MoSSe, sheet by DFT (r2SCAN) → IP 5.82 eV
ordered Si0.5Ge0.5 [Imm2], (010)-oriented surface, H-passivated thin film, t = 12.9 Å by SCAN → IP 4.57 eV
InGaSbAs [R3m], (11-20) surface, 10.8 Å film by DFT (PBEsol) → IP 4.71 eV
corundum-type diindium trioxide, (0001)-oriented surface, 12.3 Å thick layer by RPBE → IP 6.22 eV; vs expt.: In2O3 (Ia-3): ionisation energy 8.15 eV
wurtzite carborundum, (10-10)-oriented surface, H-passivated thin film, t = 13.3 Å by PBEsol+D3 → IP 4.92 eV
K2PtS2 (potassium platinum sulfide) [Immm], (010)-oriented surface, 10.3 Å thick layer by DFT (PBE) → IP 3.99 eV
InGaS3 (indium gallium sulfide) [C2/m], (110)-oriented surface, 11.0 Å thick layer by DFT (r2SCAN) → IP 5.74 eV
GeSi3 [Cmcm], (001) surface, 7.8 Å film, hydrogen-capped by DFT (PBEsol) → IP 4.66 eV
bismuth oxyselenide (Bi2O2Se) [I4/mmm], (101)-oriented surface, 11.2 Å thick layer by revPBE → IP 4.47 eV; vs expt.: Bi2O2Se (I4/mmm): ionisation energy 5.1 eV (n-type, valence band level)
dicalcium stannate (Ca2SnO4) [Pbam], (010)-oriented surface, 14.5 Å thick layer by PBE+D3(BJ) → IP 5.21 eV
gallium monosulfide (GaS), sheet by hybrid DFT (HSE06) → IP 6.82 eV
ordered In0.25Ga0.25Al0.5P [P3m1], (11-20)-oriented surface, 7.8 Å thick layer by HSE06@PBE → IP 6.05 eV